| formula | space group | method | elongation of the equilibrium crystal habit | particle flatness (Wulff model) | proportion of the equilibrium particle surface occupied by the dominant facet type [%] | ⟨γ⟩_Wulff [J/m^2] | energy of formation for a particle 5 nanometres in size [eV atom⁻¹] | Wadell sphericity of the Wulff polyhedron |
|---|---|---|---|---|---|---|---|---|
| Y5TiN4 | C2/m | r2SCAN | 1.02 | 1.064 | 55 | 0.80 | -1.273 | 0.83 |
| Cu₂In₃La₃ | C2/m, no. 12 | r2SCAN+rVV10 | 1.09 | 1.13 | 19 | 1.05 | -0.260 | 0.94 |
| Co₂Nb₄PdSe₁₂ | C2/m, no. 12 | r2SCAN+rVV10 | 1.46 | 3.17 | 58 | 0.39 | -0.702 | 0.68 |
| GaGe₃Sr₃ | C2/m, no. 12 | r2SCAN+rVV10 | 1.07 | 1.39 | 37 | 0.67 | -0.503 | 0.89 |